Simulation summary

tetragonal Ba2ScO3F in I4mm by HSE06 → computed band gap Eg 5.04 eV
orthorhombic Nd3TaO7 in Cmcm by r²SCAN (remark: 4f levels left out) → computed band gap Eg 3.94 eV